Computed values

Calculations on a titanium interstitial defect (Ti<sub>i</sub>) in diamond cubic Si (charge +1, spin 3/2, about Td symmetry, nucleus: Si with 4 Si at 2.35 to 2.36 Å, 4.53 Å from the atom with the most spin, mean of 12 alike) with DD-PBE0 on HSE06 geometries yield an integrated spin magnetization in the atom's Voronoi volume of 0.010 electrons.
Calculations on a nitrogen interstitial defect next to silicon-site phosphorus (N<sub>i</sub>–P<sub>Si</sub>) in 4H-SiC (4H polytype, charge +1, spin 1/2, on the quasi-cubic site of Si, about C1 symmetry, nucleus: P with 4 C at 1.73 to 1.82 Å, part of the defect, 1.73 Å from the atom with the most spin) with PBEsol on HSE06 geometries yield an integrated spin magnetization in the atom's Voronoi volume of 0.018 electrons.
With DD-PBE0 on HSE06 geometries, we obtain for Tc on Si's site in α-quartz SiO2 (P3221) (charge +2, spin 1/2, about C2 symmetry, nucleus: Si with 4 O at 1.58 to 1.74 Å, 3.28 Å from the atom with the most spin, mean of 2 alike) an integrated spin magnetization in the atom's Voronoi volume of 0.002 electrons.
Calculations on oxygen-site sulfur (SO) in monoclinic HfO<sub>2</sub> (No. 14) (charge +1, spin 1/2, on the O site with 3 Hf at a mean 2.08 Å, about C1 symmetry, nucleus: Hf with 6 O at 2.05 to 2.25 Å and 1 S at 2.43 Å, 2.43 Å from the atom with the most spin) with DD-PBE0 on HSE06 geometries (remark: this charge is never the stable one) yield an integrated spin magnetization in the atom's Voronoi volume of 0.012 electrons.
With PBEsol on HSE06 geometries, we obtain for silicon-site aluminum (AlSi) in beta-Si<sub>3</sub>N<sub>4</sub> (No. 176) (charge 0, spin 1/2, about Cs symmetry, nucleus: Si with 4 N at 1.72 to 1.74 Å, 4.31 Å from the atom with the most spin, mean of 2 alike) an integrated spin magnetization in the atom's Voronoi volume of -0.001 electrons.
Calculations on a silicon vacancy next to silicon-site boron (VSi–BSi) in zincblende SiGe (an ordered alloy, charge -1, spin 1, about Cs symmetry, nucleus: Si with 4 Ge at 2.40 to 2.41 Å, 6.19 Å from the atom with the most spin, mean of 2 alike) with PBEsol on HSE06 geometries yield an integrated spin magnetization in the atom's Voronoi volume of 0.018 electrons.